DFT results

HSE06 hybrid DFT predicts that a technetium dopant on a silicon site in 4H-SiC (P6$_{3}$mc) (on the quasi-cubic site of Si, net spin 2 μB at charge +1 and 1 μB at charge 0) has a configuration coordinate displacement ΔQ for the +1/0 transition of 0.74 amu^½ Å and a peak atomic displacement for the +1/0 charge-state pair of 0.05 angstrom.

HISS gives a gallium dopant on an aluminum site in α-Al$_{2}$O$_{3}$ (R$\bar{3}$c) (net spin 1 μB at charge +1 and 0 μB at charge 0) a configuration coordinate displacement ΔQ for the +1/0 transition of 2.05 amu^½ Å and a peak atomic displacement for the +1/0 charge-state pair of 0.19 angstrom.

r2SCAN meta-GGA predicts that Ga on Si's site next to interstitial C in diamond cubic Si (Fd-3m) (net spin 1 μB at charge 0 and 0 μB at charge -1, in a metastable form at charge 0) has a configuration coordinate displacement ΔQ for the 0/-1 transition of 0.95 amu^½ Å and a peak atomic displacement for the 0/-1 charge-state pair of 0.11 angstrom.

DD-r2SCAN predicts that Os on Hf's site in monoclinic HfO2 (P21/c) (net spin 1 μB at charge +3 and 2 μB at charge +2) has a configuration coordinate displacement ΔQ for the +3/+2 transition of 2.20 amu^½ Å and a peak atomic displacement for the +3/+2 charge-state pair of 0.11 angstrom.

HSE06 hybrid DFT predicts that H interstitial near the amorphous Al$_{2}$O$_{3}$/amorphous InGaZn$_{4}$O$_{7}$ interface (1.7 Å into the amorphous InGaZn4O7 from interface 2, bonded to 1 O at charge +1, bonded to 2 Zn at charge -1) (remark: one site in one model; one charge is only metastable; the glass itself may hold the carrier; its depth differs with its charge; this method missed its lab check; includes rebonding) has a configuration coordinate displacement ΔQ for the +1/-1 transition of 16.1 amu^½ Å.

DD-r2SCAN predicts that a manganese dopant on a gallium site in GaN (net spin 4 μB at charge 0 and 5 μB at charge -1) has a configuration coordinate displacement ΔQ for the 0/-1 transition of 1.21 amu^½ Å and a peak atomic displacement for the 0/-1 charge-state pair of 0.16 angstrom.

HISS predicts that a tin dopant on a zinc site in zinc blende ZnS (F$\bar{4}$3m) (net spin 0 μB at charge +2 and 1 μB at charge +1) has a configuration coordinate displacement ΔQ for the +2/+1 transition of 2.29 amu^½ Å and a peak atomic displacement for the +2/+1 charge-state pair of 0.15 angstrom.

HSE06 hybrid DFT gives an O vacancy near the interface of Al2O3 on GaN(0001) (2.7 Å into the amorphous Al2O3 from interface 1, the Ga face, (0001), of GaN against Al2O3, at a site bonded to 3 Al) (remark: one site in one model; one charge is only metastable; includes a wider rearrangement of the stack; a nearby site is lower; a lower state of another sort isn't counted; not converged with the cell's size; a lower structure may be missing; this method missed its lab check; includes rebonding) a configuration coordinate displacement ΔQ for the +2/0 transition of 13.2 amu^½ Å.

r2SCAN meta-GGA predicts that a carbon interstitial in beta-Si$_{3}$N$_{4}$ (net spin 0 μB at charge +4 and 1 μB at charge +3) (remark: an unsure charge correction; one charge would lose its carrier to a band) has a configuration coordinate displacement ΔQ for the +4/+3 transition of 1.39 amu^½ Å and a peak atomic displacement for the +4/+3 charge-state pair of 0.25 angstrom.

r2SCAN meta-GGA gives Re on Si's site in zinc-blende SiGe (F-43m) (an ordered alloy, net spin 1 μB at charge 0 and 0 μB at charge -1) a configuration coordinate displacement ΔQ for the 0/-1 transition of 0.72 amu^½ Å and a peak atomic displacement for the 0/-1 charge-state pair of 0.03 angstrom.

DD-r2SCAN gives As on O's site in beta-Ga2O3 (C2/m) (on the O site with 3 Ga neighbours at a mean 1.91 Å, net spin 1 μB at charge 0 and 0 μB at charge -1) (remark: one charge is never the lowest (negative U)) a configuration coordinate displacement ΔQ for the 0/-1 transition of 3.54 amu^½ Å and a peak atomic displacement for the 0/-1 charge-state pair of 0.25 angstrom.

HSE06 hybrid DFT gives O interstitial near the amorphous Al$_{2}$O$_{3}$/amorphous InGa$_{3}$Zn$_{2}$O$_{8}$ interface (0.9 Å into the amorphous InGa3Zn2O8 from interface 2, bonded to 1 Al + 1 In + 1 O at charge +2, bonded to 1 Ga + 1 In + 1 Zn at charge -2) (remark: one site in one model; a metastable level; the glass itself may hold the carrier; not converged with the cell's size; this method missed its lab check; includes rebonding) a configuration coordinate displacement ΔQ for the +2/+1 transition of 6.7 amu^½ Å.